Q: What does GGA-PBE give for the (110) surface of B2 CoFe in Pm-3m (6.0 Å film)?
A: The net moment is 2.25 μB/atom.